DFT results

crystal & symmetry & system & functional & result \\
\hline
O4TiV & Cm & at T = 300 K & r2SCAN+U & κL along a in a single 100 nm grain 5.4 W/(m·K); b-axis lattice thermal conductivity of a single 100 nm grain 10 W/(m·K); c-axis κph within one 100 nm crystallite 11 W/(m·K) \\
manganese orthotellurate & R-3 & - & HSE06 & high-frequency dielectric constant 3.76; optical refractive index 1.94; double refraction 0.011; below-gap reflectance 0.102; electronic polarizability 14.0 Å³ per formula unit \\